DFT results

Zr3GaN2 [P63/mmc, No. 194], P dopant on a N site, site fraction 1/12 by r2SCAN => DOS within ~0.4 eV of EF 0.401 states/eV per atom
PdAl2 [Fm-3m, No. 225], Ru dopant on an Al site, site fraction 1/32 by PBEsol (remark: doubtful) => DOS within ~0.4 eV of EF 0.403 states/eV per atom
Sm3AlC [Pm-3m, No. 221], neutral C vacancy, 40-site supercell by HSE06 => DOS within ~0.4 eV of EF 0.631 states/eV per atom, degree of spin polarisation around EF 6.40 %, cell spin magnetic moment 130.9 μB, maximum site-projected spin moment 5.625 μB
Sr2Pb4O4Br3Cl [P1, No. 1] by B1WC => calculated band-gap energy 3.39 eV
Y5PdCu4 [P4/mmm, No. 123] by N12 => DOS within ~0.4 eV of EF 0.737 states/eV per atom
CdHg3Te4 [R3m], Li substituting for Hg (site 2 of 3), 1 in 12 by HSE06 (remark: doubtful: it includes the strain energy of another functional's geometry) => energy of substitution -0.57 eV
rhombohedral BaBiO3 [R-3, No. 148], Se dopant on an O site, site fraction 1/18 by PBEsol+D3 => calculated width of the largest electronic gap close to EF 0.209 eV, calculated HOMO-LUMO gap 0.209 eV
Hf2ZrTiN4 [R-3m] by HISS => DOS within ~0.4 eV of EF 0.269 states/eV per atom
Sc5SbTe4 [I4/m], Se substituting for Te, 1 in 12 by HSE06 => energy of substitution -1.08 eV
Co5InAl4 [P4/mmm] by r2SCAN => DOS within ~0.2 eV of EF 0.398 states/eV per atom
ScZr3Pd12 [P4/mmm, No. 123] by PBEsol => DOS within ~0.4 eV of EF 0.121 states/eV per atom
Ba3MgO [Pm-3m, No. 221] by PBEsol => DOS within ~0.4 eV of EF 0.945 states/eV per atom
AgHg2InTe4 [I-42m, No. 121], Al dopant on a Hg site, site fraction 1/8 by r²SCAN+SOC (remark: doubtful: it includes the strain energy of another functional's geometry) => energy of substitution -0.16 eV
FePd6Zn5 [C2/m, No. 12], neutral antisite Pd on the Zn sublattice (next to 2 Fe, 8 Pd and 2 Zn), 24-site supercell by r2SCAN => DOS within ~0.4 eV of EF 0.325 states/eV per atom, degree of spin polarisation around EF -29.12 %, cell spin magnetic moment 7.581 μB, maximum site-projected spin moment 3.441 μB
FrInO2 [I-42d, No. 122] by PBEsol (remark: without LO-TO splitting) => highest-frequency Γ mode without LO–TO splitting 657 cm⁻¹
ZrAu [P4/nmm], Pd substituting for Au, 1 in 16 by PBEsol => DOS within ~0.4 eV of EF 0.550 states/eV per atom
SrCuBi [P-6m2, No. 187] by PET-OMAD-S (machine-learned potential) => atomic volume 27.3 Å³ per atom
YCuP [I41md, No. 109] by HSE06 => calculated band-gap energy 0.00 eV
GeO2 (100) surface [Pnma, No. 62], slab thickness = 4.8 Å by PBEsol+D3 (remark: doubtful: it includes the strain energy of another functional's geometry) => E_surf 1.00 J m⁻²
CsCNSe [Pnma], (100) surface, 12.1 Å film by HSE06 => calculated smallest direct gap 4.747 eV
Au3Ge2 (110) surface [P-1, No. 2], slab thickness = 8.9 Å by r²SCAN-L (remark: doubtful) => DOS within ~0.2 eV of EF 0.360 states/eV per atom
Mn2PtGe [P4/mmm] by r2SCAN => lattice parameter along the a axis 3.938 Å, unit cell dimension c 3.852 Å
Fe3Al2Si3 [P-1, No. 2], Te dopant on an Al site (13-fold site), site fraction 1/8 by r²SCAN+rVV10 (remark: doubtful) => calculated HOMO-LUMO gap 0.106 eV
Ti3PdAl2, film with its surfaces parallel to the (100) planes, t_film ≈ 10 Å, surface ∥ parent {110}_tet by r2SCAN => calculated band-gap energy 0.00 eV